{"compound": "InIr5Nb4", "space_group": "P4/mmm", "method": "DFT (r2SCAN)", "NN Nb–Ir separation [Å]": 2.75, "NN Ir–In separation [Å]": 2.85}
{"compound": "CaCoO6Te", "space_group": "Cc", "method": "r2SCAN+U", "NN Co–O separation [Å]": 1.83, "NN Te–O separation [Å]": 1.91, "NN Ca–O separation [Å]": 2.36}
{"compound": "SrZn3In", "space_group": "I4mm", "method": "DFT (r2SCAN)", "Zn–Zn nearest-neighbor distance [Å]": 2.55, "NN Zn–In separation [Å]": 2.72, "NN Sr–Zn separation [Å]": 3.42}
{"compound": "IrNi5Rh6", "space_group": "Cmmm", "method": "DFT (r2SCAN)", "NN Ni–Rh separation [Å]": 2.57, "NN Rh–Ir separation [Å]": 2.63}
{"compound": "CaSe3Y2", "space_group": "Immm", "method": "DFT (r2SCAN)", "NN Y–Se separation [Å]": 2.89, "NN Ca–Se separation [Å]": 2.90}
{"compound": "GeMgRu", "space_group": "I4mm", "method": "DFT (r2SCAN)", "NN Ru–Ge separation [Å]": 2.52, "NN Mg–Ru separation [Å]": 2.79}
{"compound": "Li5CoCl8", "space_group": "Cmmm", "method": "r2SCAN+U", "NN Co–Cl separation [Å]": 2.27, "NN Li–Cl separation [Å]": 2.47}
{"compound": "Y7Rh2Te2", "space_group": "Imm2", "method": "DFT (r2SCAN)", "NN Y–Rh separation [Å]": 2.85, "NN Y–Te separation [Å]": 3.14}
{"compound": "BiMg6Pd5", "space_group": "Immm", "method": "DFT (r2SCAN)", "NN Mg–Pd separation [Å]": 2.68, "NN Mg–Bi separation [Å]": 2.96}
{"compound": "In3Te8Y3Zr", "space_group": "R-3m", "method": "r2SCAN+rVV10", "NN Zr–Te separation [Å]": 2.96, "NN Y–Te separation [Å]": 3.06, "NN In–Te separation [Å]": 3.30}
{"compound": "Br4I2Rb2Ta", "space_group": "Fmmm", "method": "r2SCAN+rVV10", "NN Ta–Br separation [Å]": 2.52, "NN Ta–I separation [Å]": 2.82, "NN Rb–I separation [Å]": 3.75}
{"compound": "Ag4BaCaIn2", "space_group": "R-3m", "method": "DFT (r2SCAN)", "NN Ag–In separation [Å]": 2.83, "NN Ca–Ag separation [Å]": 2.97, "NN Ba–Ag separation [Å]": 3.45}
{"compound": "Rh5IrGa6", "space_group": "Immm", "method": "DFT (r2SCAN)", "NN Rh–Ga separation [Å]": 2.59, "NN Ir–Ga separation [Å]": 2.61}
{"compound": "SrY4Zn5", "space_group": "P4/mmm", "method": "DFT (r2SCAN)", "NN Y–Zn separation [Å]": 3.02, "NN Sr–Zn separation [Å]": 3.37}
{"compound": "CrNi2Rh5", "space_group": "I4/mmm", "method": "DFT (r2SCAN)", "NN Ni–Rh separation [Å]": 2.59, "NN Cr–Rh separation [Å]": 2.66}
{"compound": "Cl4Fr2Hg", "space_group": "I4/mmm", "method": "r2SCAN+rVV10", "NN Hg–Cl separation [Å]": 2.61, "NN Fr–Cl separation [Å]": 3.51}
{"compound": "MgNi4Sc", "space_group": "F-43m", "method": "DFT (r2SCAN)", "Ni–Ni nearest-neighbor distance [Å]": 2.39, "NN Mg–Ni separation [Å]": 2.81, "NN Sc–Ni separation [Å]": 2.82}
{"compound": "FePtSb2Ti2", "space_group": "I-42d", "method": "DFT (r2SCAN)", "NN Fe–Sb separation [Å]": 2.55, "NN Ti–Fe separation [Å]": 2.57, "NN Ti–Pt separation [Å]": 2.66}
{"compound": "Tl2Cu5Cm3S8", "space_group": "Cm", "method": "DFT (r2SCAN)", "NN Cu–S separation [Å]": 2.25, "dNN(Cm–S) [Å]": 2.69, "NN Tl–Cu separation [Å]": 3.01, "NN Tl–S separation [Å]": 3.09}
{"compound": "Li2O8W2Zn", "space_group": "P-1", "method": "DFT (r2SCAN)", "NN W–O separation [Å]": 1.76, "NN Li–O separation [Å]": 1.98, "NN Zn–O separation [Å]": 2.03}
{"compound": "Hf2FeIr9", "space_group": "P4/mmm", "method": "DFT (r2SCAN)", "NN Fe–Ir separation [Å]": 2.69, "Ir–Ir nearest-neighbor distance [Å]": 2.69, "NN Hf–Ir separation [Å]": 2.76}
{"compound": "CeLu3Ru3", "space_group": "R3m", "method": "DFT (r2SCAN)", "NN Ce–Ru separation [Å]": 2.54, "NN Lu–Ru separation [Å]": 2.78}
{"compound": "Cu2GeSe3", "space_group": "P31m", "method": "DFT (r2SCAN)", "NN Cu–Se separation [Å]": 2.34, "NN Ge–Se separation [Å]": 2.39}
{"compound": "La9Mg2Y", "space_group": "P4/mmm", "method": "DFT (r2SCAN)", "La–La nearest-neighbor distance [Å]": 3.63, "NN La–Mg separation [Å]": 3.64, "NN La–Y separation [Å]": 3.68}
{"compound": "F7K2Pu", "space_group": "C2/c", "method": "r2SCAN+U", "NN Pu–F separation [Å]": 2.13, "NN K–F separation [Å]": 2.65}
{"compound": "La3Pd2In9", "space_group": "Immm", "method": "DFT (r2SCAN)", "NN Pd–In separation [Å]": 2.78, "In–In nearest-neighbor distance [Å]": 2.86, "NN La–Pd separation [Å]": 3.36, "NN La–In separation [Å]": 3.41}
{"compound": "Mn2NiPd9", "space_group": "P4/mmm", "method": "DFT (r2SCAN)", "NN Ni–Pd separation [Å]": 2.70, "Pd–Pd nearest-neighbor distance [Å]": 2.70, "NN Mn–Pd separation [Å]": 2.74}
{"compound": "Mg8Pd2Rh", "space_group": "C2/m", "method": "DFT (r2SCAN)", "NN Mg–Rh separation [Å]": 2.64, "NN Mg–Pd separation [Å]": 2.69}
{"compound": "BaFRhSb", "space_group": "P4/nmm", "method": "DFT (r2SCAN)", "NN Rh–Sb separation [Å]": 2.60, "NN Ba–F separation [Å]": 2.65}
{"compound": "Ag3Ba3Zn", "space_group": "C2/m", "method": "DFT (r2SCAN)", "NN Ag–Zn separation [Å]": 2.69, "Ag–Ag nearest-neighbor distance [Å]": 2.87, "NN Ba–Ag separation [Å]": 3.40}
{"compound": "CdCrO6Pu", "space_group": "P-31c", "method": "DFT (r2SCAN)", "NN Cr–O separation [Å]": 1.95, "NN Pu–O separation [Å]": 2.02, "NN Cd–O separation [Å]": 2.30}
{"compound": "La2AuSn2", "space_group": "C2/m", "method": "DFT (r2SCAN)", "NN Au–Sn separation [Å]": 2.78, "NN La–Sn separation [Å]": 3.31}